Compound	Symmetry	Case	Functional	Result
Ag2MgI4	Cmmm	-	HSE06	computed bandgap energy 1.83 eV
C2H8MgN2O4S2	P21/c	-	HSE06+BSE	lowest direct exciton binding energy 2.330 eV; lowest dipole-allowed exciton energy 4.504 eV; 589 nm refractive index with excitonic contributions included 1.729
ordered Pt3Al0.5In0.5	P4/mmm	P4/mmm order with 33% unlike pairs	AM05	electronic density of states near the Fermi level (within about 0.4 eV) 0.636 states/eV per atom
BaAg2PbSSe3	Cm	-	MACE-MPA-0 (machine-learned potential)	G_VRH 11.93 GPa; Young's modulus (Voigt–Reuss–Hill average) 32.28 GPa; νH 0.352; polycrystalline P-wave velocity 2.937 km s⁻¹; transverse wave speed cT in a polycrystalline solid 1.402 km s⁻¹; elastic Debye temperature θD 154.0 K
CsTe	P-62m	at 0.5 GPa	PET-OMat-S (machine-learned potential)	atomic volume 53.3 A^3/atom
AuAg4CuSn4	Pm	-1% biaxial strain in the (001) plane	PBEsol	longest Au–neighbour distance in the first coordination sphere 3.088 Å; strain perpendicular to the (001) plane 1.637 %
In4CuO7	C2/m	at 8 GPa	HSE12s	atomic volume 11.2 A^3/atom
B2AsSb	Aem2	-	HSE06	computed bandgap energy 1.44 eV